Computed values

* Ir₄Si₄Ta₃Zr [Pm], V_{Ta}× defect (next to 6 Ir, 5 Si, 2 Ta and 2 Zr), relative to the pure elements, supercell of 24 atoms: GGA-PBEsol E_form 3.17 eV